Simulation summary

[WC] B5Al3PSb7 in Pmm2: density of states within about 0.4 eV of the Fermi energy = 0.080 states/eV per atom
[HISS] orthorhombic ordered Y2Te0.75Se0.25 in Amm2: density of states within about 0.4 eV of the Fermi energy = 0.577 states/eV per atom
[DFT (r2SCAN)] trigonal AlAsBaO8P in P3m1, +1.8% shear, axes [1-100] and [0001]: density of states within about 0.4 eV of the Fermi energy = 0.527 states/eV per atom, E(ε) − E(0) = 0.442 meV/atom, shear stress τ = 0.575 GPa
[BEEF-vdW] trigonal Ir2MoTi3 in P-3m1: density of states within about 0.4 eV of the Fermi energy = 0.377 states/eV per atom
[DFT-PBEsol] rhombohedral Ag3Mn3S8V in R-3m, (0001) in-plane biaxial strain of +0.75%: density of states within about 0.4 eV of the Fermi energy = 0.563 states/eV per atom, spin polarization near EF = 17.12 %, largest single-site spin moment (m_max) = 3.216 μB, E(ε) − E(0) = 0.313 meV/atom, average in-plane normal stress (+ tensile, − compressive) = 0.421 GPa
[hybrid DFT (HSE06)] ScTi3Bi2P2 in P-3m1, P3m1 order with 2% unlike pairs (remark: doubtful: a label or description may not fit the structure that was computed): density of states within about 0.4 eV of the Fermi energy = 0.420 states/eV per atom
[WC] Zr12AlGaO2 in R-3, +1.5% biaxial strain in the (0001) plane: density of states within about 0.4 eV of the Fermi energy = 0.907 states/eV per atom
[DFT-PBEsol] tetragonal Ca2NiO4 in I4/mmm, spin-paired calculation: density of states within about 0.4 eV of the Fermi energy = 0.986 states/eV per atom, total energy minus that of the run with ferromagnetic starting moments = 8.30 meV per Ni atom
[DFT-PBEsol] HfZrTi2Nb4Ge4 in Amm2, at 8 GPa: density of states within about 0.4 eV of the Fermi energy = 0.513 states/eV per atom
[DFT-PBEsol] Ag2NiGeSe4 in I-4, spins ferromagnetic: density of states within about 0.4 eV of the Fermi energy = 0.618 states/eV per atom, spin polarization near EF = -8.88 %, largest single-site spin moment (m_max) = 0.353 μB
[DFT-PBEsol] trigonal C5Nb2Si2Zr in P3m1, P3m1 ordering, 20% unlike pairs: density of states within about 0.4 eV of the Fermi energy = 0.298 states/eV per atom
[DFT (r2SCAN)] tetragonal AuIn3N4Sr4 in I4mm, (001) in-plane biaxial strain of -0.75%: density of states within about 0.4 eV of the Fermi energy = 0.326 states/eV per atom, E(ε) − E(0) = 1.045 meV/atom, average in-plane normal stress (+ tensile, − compressive) = -1.002 GPa
[DFT-PBEsol] orthorhombic ordered Hf2Fe2CuRhAl0.5In1.5 in Fmm2 (remark: not the ground state): density of states within about 0.4 eV of the Fermi energy = 0.662 states/eV per atom, spin polarization near EF = -12.58 %, largest single-site spin moment (m_max) = 1.089 μB
[N12-SX] trigonal ordered Hf0.75Zr0.25Se0.75Te1.25 in P3m1, under an applied pressure of 2 GPa: density of states within about 0.4 eV of the Fermi energy = 0.146 states/eV per atom
[DFT (r2SCAN)] cubic CaFeRaS6Sr in F-43m, spin-paired calculation: density of states within about 0.4 eV of the Fermi energy = 1.177 states/eV per atom
[DFT (r2SCAN)] tetragonal Hf8PdRu3 in P4/mmm: density of states within about 0.4 eV of the Fermi energy = 0.855 states/eV per atom, VRH shear modulus G = 73.61 GPa, Young's modulus E in the Hill approximation = 190.2 GPa, C11 = 282.1 GPa, C13 = 110.8 GPa, C33 = 207.5 GPa
[TPSS] HfZrMoS6 in P312 (remark: doubtful: a missing or small moment may come from starting with too little spin, or none): density of states within about 0.4 eV of the Fermi energy = 0.636 states/eV per atom
[DFT (r2SCAN)] Ta2Ir5RuAl4 in I4/mmm: density of states within about 0.4 eV of the Fermi energy = 0.361 states/eV per atom
[r2SCAN+rVV10] triclinic C4N5Se3 in P-1 (remark: doubtful: the average over energy may be far from the value at the Fermi level itself, and can even change the other way): density of states within about 0.4 eV of the Fermi energy = 0.181 states/eV per atom
[HSEsol] CrMoB4 in P6/mmm: density of states within about 0.4 eV of the Fermi energy = 0.232 states/eV per atom, spin polarization near EF = 17.35 %, largest single-site spin moment (m_max) = 2.453 μB
[DFT (r2SCAN)] tetragonal NOZr4 in I41md (remark: doubtful: the average over energy may be far from the value at the Fermi level itself, and can even change the other way): density of states within about 0.4 eV of the Fermi energy = 0.454 states/eV per atom
[DFT (LDA)] trigonal Al3CoNiRu in P3m1: density of states within about 0.4 eV of the Fermi energy = 0.442 states/eV per atom
[DFT (r2SCAN)] orthorhombic GeNb2SiTa in Pmc21: density of states within about 0.4 eV of the Fermi energy = 0.505 states/eV per atom
[DFT-PBEsol] orthorhombic AgAuTa3 in Fmm2, ordered variant in Fmm2: density of states within about 0.4 eV of the Fermi energy = 0.584 states/eV per atom, ΔE vs. I4mm order = -1.542 meV/atom
[vdW-DF2] trigonal Au3C6KN6Pd in P312 (remark: doubtful: the average over energy may be far from the value at the Fermi level itself, and can even change the other way): density of states within about 0.4 eV of the Fermi energy = 0.330 states/eV per atom
[BEEF-vdW] triclinic CoCu2Sb8 in P-1: density of states within about 0.4 eV of the Fermi energy = 0.431 states/eV per atom
[r2SCAN+D3(BJ)] monoclinic C6H8Bi8S8 in C2/m, under an applied pressure of 3 GPa (remark: doubtful: the cells may differ in a second way, such as a distortion that only some of them made, so their differences needn't come from the stated change): density of states within about 0.4 eV of the Fermi energy = 0.230 states/eV per atom
[optPBE-vdW] Ba3Al2GeSi in Imm2: density of states within about 0.4 eV of the Fermi energy = 0.491 states/eV per atom
[DFT (r2SCAN)] trigonal AuPdS4V2 in P312: density of states within about 0.4 eV of the Fermi energy = 0.459 states/eV per atom, ΔE vs. P-3m1 order = 3.513 meV/atom
[LAK] BaSrCo4P8 in P4/mmm: density of states within about 0.4 eV of the Fermi energy = 0.531 states/eV per atom
[DFT (r2SCAN)] tetragonal Fe3Ta2Zr in P4/mmm, FM: density of states within about 0.4 eV of the Fermi energy = 0.713 states/eV per atom, spin polarization near EF = 27.21 %, largest single-site spin moment (m_max) = 1.467 μB
[DFT (r2SCAN)] tetragonal AgAl3CoCu in I4/mmm: density of states within about 0.4 eV of the Fermi energy = 0.371 states/eV per atom